Q: What does optB88-vdW//rev-vdW-DF2 give for the reaction Mo(CH2CHCH2)Cp(CO)2* → Mo(cyclo[CCHCHCHCH])(CH2CHCH2)(CO)2* + H* on Mo(321) precovered with 6.6 CO per nm² (periodic surface cell of 1.67 square nanometres) (remark: the same calculation in rev-vdW-DF2 missed its lab check on clean surfaces' barriers; the barrier may be far too high, as the path may not begin at the reactant's lowest pose; the barrier may be too low, as DFT didn't follow the whole path; the clean surface was searched harder than the layer)?
A: The energy of the transition state less that on the clean surface, both relative to the gas is 2.14 eV.

Q: What does HSE06-D3(BJ)//r2SCAN+rVV10 give for the etch step (*N)2(*NH)SiF + HF(g) → (*N)(*NH)SiF2 + *NH (HF breaking the Si-N back bond (to *N)) on amorphous Si3N4 with 4.3 NH2 and 4.3 NH per nm² (at the Si that starts bonded to F at 1.61, N at 1.70, N at 1.78 and N at 1.82 Å, whose 1.78 Å bond breaks, 1.16 nm² cell) (remark: not checked against measurements; one patch of a glass that a learned potential made; one site of one small amorphous model; the surface is metastable, as it has a lower form)?
A: The reaction energy (from the separated reactants to the product, at the best site found) is -2.11 eV.

Q: What does RPBE give for Mn diffusion along the (10-12)[1-210] symmetric tilt grain boundary in hcp Ru (remark: the same calculation in r2SCAN missed its lab check; may depend on the cell's width)?
A: The activation energy in the easiest direction minus the bulk's is -1.12 eV and the activation energy in the easiest direction minus the bulk's, plus the segregation energy is -1.53 eV.

Q: What does transition-state theory on RPBE//r2SCAN+rVV10 give for the reaction B-O-H* + ZrCl4 → B-O-ZrCl3* + HCl (next cycle's ligand exchange; following O-H* + BCl3 → O-BCl2* + HCl and then O-BCl2* + H2O → O-BCl(OH)* + HCl and then O-BCl(OH)* + H2O → O-B(OH)2* + HCl; the grafted B is bonded to one O of the surface) on (101) surface of α-cristobalite SiO2 with 4.9 Q³ silanols per nm² (computational cell spanning 1.63 nm^2) (remark: r2SCAN+rVV10 missed its lab check on barriers)?
A: The log10 of the rate of crossing the barrier in s⁻¹ (from the gas at 1 Torr, per free site, 200 °C) is -7.4, the log10 of the rate of crossing the barrier in s⁻¹ (from the gas at 1 Torr, per free site, 300 °C) is -6.0 and the log10 of the rate of crossing the barrier in s⁻¹ (from the gas at 1 Torr, per free site, 400 °C) is -5.0.

Q: What does DFT-r2SCAN give for an In atom (bonded to 6 O; 2.66 Å from the defect) at interstitial H (charge -1; as a hydroxyl; nearest metals Ga at 2.4 Å, In at 2.4 Å, In at 2.5 Å, In at 2.7 Å and In at 3.5 Å) in In-Ga-O in the amorphous phase (In:Ga at. ratio 3:1) (remark: not checked against measurements; a learned potential made the glass; metals trap two of the electrons, and in HSE06 such forms are almost never as stable as charge +1; includes a lasting rearrangement of the glass; without the cell's charged background, about 0.2 eV higher per unit of positive charge; with the core hole its sign may differ)?
A: The initial-state In 1s binding-energy shift (relative to its element's mean in the defect-free film) is 0.45 eV and the initial-state In 1s binding-energy shift (relative to the same atom without the defect) is 0.20 eV.

Task: estimate the ωB97M-V/SMD//B3LYP-D4 result for the first intermediate in the aqueous cleavage of the Ge-Ge bond of Ge(OGeH3)3-GeH3 (a cluster model of germanium under its native oxide) by HF (3 further explicit waters, etchant at 1 mol/L, associative path; at this point: adduct).
Answer: Ge-Ge Wiberg bond order (bond to the leaving group) 0.89, intrinsic atomic orbital charge on the central Ge 1.34 e, intrinsic atomic orbital charge on the leaving Ge 0.24 e and Ge-F Wiberg bond order (new bond) 0.36

Task: estimate the HSE06 on r2SCAN geometries result for an O atom (bonded to 4 In; 3.56 Å from the defect) at an O vacancy holding one H (charge +1; as H on metal; the missing O was bonded to 3 In and 1 Zn; nearest metals In at 1.8 Å, In at 2.0 Å, Zn at 2.2 Å, In at 2.4 Å and In at 3.4 Å) in In-Zn-O in the amorphous phase (In:Zn at. ratio 5:1) (remark: such values missed their lab check; a learned potential made the glass; includes a lasting rearrangement of the glass).
Answer: quadrupole coupling C_Q of ¹⁷O -1.27 MHz

Task: estimate the PBEsol on HSE06 geometries result for the (Al_Hf–F_O) defect complex in hafnium(IV) oxide (Pca2_1) (charge +1, spin 1/2, on the O site with 3 Hf at a mean 2.10 Å, about C1 symmetry, nucleus: O with 1 Al at 1.98 Å, 2 Hf at 2.08 to 2.25 Å and 1 O at 2.26 Å, 2.26 Å from the atom with the most spin) (remark: a lower, rearranged state exists; the electron may be partly the host's own).
Answer: isotropic ¹⁷O hyperfine coupling a -39.6 MHz, axial ¹⁷O hyperfine coupling b (A∥ = a + 2b) -49.6 MHz, quadrupole coupling eQVzz/h of ¹⁷O -3.99 MHz and net spin on the atom (in its Voronoi cell) 0.318 electrons

Task: estimate the DFT (LDA) result for ZrO2 (Pca2₁) doped with Sn at 6.25% of the cation sublattice ((001) thin film under +2% biaxial strain, one quasirandom Zr30Sn2O64 supercell) (remark: not checked against measurements).
Answer: calculated band gap (counting any defect levels) 3.55 eV

Task: estimate the r2SCAN+rVV10 on rev-vdW-DF2 geometries result for an ordered monolayer of the aminosilane C15H35NSi (O-H* + R-SiMe2(NMe2) → O-SiMe2R* + HNMe2, R = undecyl) on 4H-polytype SiC(0001) with every topmost Si atom bearing one OH (remark: not checked against measurements; on the hexagonally stacked one of this polytype's two terraces; a small difference, which magnifies errors).
Answer: reaction energy per added molecule (on going from 2.04 to 2.44 per nm², negative if favourable) -0.2 eV

Q: What does TASK give for Al_Hf near the a-HfO2/a-Al2O3 interface (2.2 Å from interface 2 in a-HfO2, coordinated by 6 O) (remark: one site in one model; a metastable level in HSE06; involves a charge at which the stack's own anions bond to each other; not converged with the cell's size; the same calculation in HSE06 missed its lab check)?
A: The transition level above valence band of amorphous HfO2 (+1/0) is 0.38 eV.

Q: What does PBEsol on HSE06 geometries give for the (C_Al–F_O) defect complex in sapphire (aluminum(III) oxide) (charge +1, spin 1/2, about C1 symmetry, nucleus: Al with 6 O at 1.77 to 2.15 Å, 3.12 Å from the atom with the most spin) (remark: the isotropic part lacks core polarization)?
A: The isotropic ²⁷Al hyperfine coupling a is 21.1 MHz and the axial ²⁷Al hyperfine coupling b (A∥ = a + 2b) is 1.60 MHz.

Task: estimate the r2SCAN molecular dynamics result for the recoil ejection of Cl from the surface of initially bare NiAl(110), then modified (added Cl: 4.3 per nm²) (kick along the outward normal to the Cl atom, which has 1 Cl-Ni and 1 Cl-Al bonds to the surface and is outermost, 0.92 nm² cell at 0 K, one trajectory after a recoil of 4.006 eV).
Answer: gain in potential energy (at 13.01 fs) 0.69 eV, gain in potential energy (at 24.18 fs) 1.38 eV, gain in potential energy (at 39.81 fs) 2.08 eV, gain in potential energy (at 55.18 fs) 2.56 eV, gain in potential energy (at 76.79 fs) 2.94 eV and gain in potential energy (at 100.16 fs) 3.01 eV

Q: What does r2SCAN+rVV10 give for a Sn atom (in C2H7O3Sn; bonded to 3 O, and to 2 O of the surface) of the adsorbed product of the step O-Sn(OMe)3* + H2O → O-Sn(OH)(OMe)2* + MeOH (earlier: Sn(OMe)4 monomer binds at O-H and loses OMe as MeOH) on a-InGaZnO4 functionalized with OH at 6.9 groups/nm² (at a coverage of 0.86/nm²) (remark: one small patch, and a learned potential made the glass; the surface is metastable, as it has a lower form; the product may have lower forms)?
A: The shortest bond length Sn-O is 1.95 Å, the longest bond length Sn-O is 2.09 Å, the shortest bond length Sn-O (to the surface) is 1.99 Å, the longest bond length Sn-O (to the surface) is 2.05 Å and the height above the adsorbate-free surface's top heavy atom is 0.7 Å.

Task: estimate the DFT-r2SCAN result for antipolar orthorhombic (Pbca) Hf0.5Zr0.5O2 with Ba on 3.12% of the cation sites and W on 3.12% of the cation sites (stress-free, one quasi-random Hf15Zr15BaWO64 cell) (remark: not checked against measurements).
Answer: energy relative to the polar Pca21 phase -14.3 meV per formula unit

Task: estimate the rev-vdW-DF2 on r2SCAN+rVV10 geometries result for the reaction Y-O + HBr → Y-Br + H-O of one molecule with one Y-O bond in Y2O3 (amorphous) (at one 2.28 Å bond picked for a low transition state and for a low product, with the attacked Y bonded to 5 O, and the leaving O to 4 Y at angles of 92°, 92° and 132° to the bond) (remark: the same calculation in r2SCAN+rVV10 missed its lab check on reaction energies; a learned potential made the glass; other bonds change too; the search is unsure in glasses with a metal; the molecule falls apart with no barrier; the attacked bond doesn't fully break; includes a lasting rearrangement of the glass).
Answer: reaction energy (from the free gas and the empty glass, negative if favourable) -1.32 eV